monoclinic (P21/c) Hf0.5Zr0.5O2 with Al on 12.5% of the cation sites and Nb on 12.5% of the cation sites, stress-free, one quasi-random Hf12Zr12Al4Nb4O64 cell by DFT-PBEsol => mean static permittivity (at fixed strain) 20.9, lowest principal static permittivity (at fixed strain) 17.3, middle principal static permittivity (at fixed strain) 21.8, highest principal static permittivity (at fixed strain) 23.6
tetragonal (P42/nmc) Hf0.5Zr0.5O2 with Mg on 3.12% of the cation sites and compensating vacancies on 1.56% of the O sites, clamped to the polar phase's (001) plane at -2% biaxial strain, in its own lowest orientation, one quasi-random Zr16Hf15MgO63 cell by r²SCAN+rVV10 (remark: this method missed its lab check) => mean static permittivity (at fixed strain) 50.1, static permittivity normal to the film (at fixed strain, with its fourfold axis along the film's normal) 18.5, lowest principal static permittivity (at fixed strain) 18.4, middle principal static permittivity (at fixed strain) 54.4, highest principal static permittivity (at fixed strain) 77.4